First-principles data

- fcc mercury in Fm-3m: DFT (r2SCAN) D_calc 12.07 g/cm3, energy relative to competing phases 20 meV atom⁻¹, cohesive energy of the solid 0.44 eV/atom, N(EF) 0.31 per eV per atom [expt.: Hg (rhombohedral, R-3m): density = 14.3 g/cm³; Hg (solid, R-3m): cohesive energy = 65 kJ/mol (0 K)]
- SrMn2As2 in I4/mmm: r²SCANh computed electronic band gap 1.16 eV
- tetragonal Y3Ru2Cd in P4/mmm: DFT (r2SCAN) magnetization M 0.00 μB/atom
- orthorhombic BaSF in Cmce: DFT (r2SCAN) G 20 GPa, Young modulus 53 GPa